Task: estimate the r2SCAN with spin–orbit coupling result for NiAs-type platinum monobismuthide (P6_3/mmc) (r2SCAN structure).
Answer: ρ₀λ product along a (constant mean free path approximation) 9.86 ×10⁻¹⁶ Ω m², c-axis ρ₀λ figure of merit in the constant-mean-free-path approximation 13.7 ×10⁻¹⁶ Ω m² and ρλ (constant λ, from direction-averaged σ) 10.9 ×10⁻¹⁶ Ω m²

Task: estimate the PBE0-D3(BJ) result for the gas-phase reaction InH2(nPr) → InH + C3H8.
Answer: size of the imaginary frequency along the reaction coordinate at the transition state 872 1/cm, In-H distance of the breaking bond at the TS 1.708 Å, In-C distance of the breaking bond at the TS 2.539 Å and internuclear distance of the partially formed C-H bond in the activated complex 2.035 Å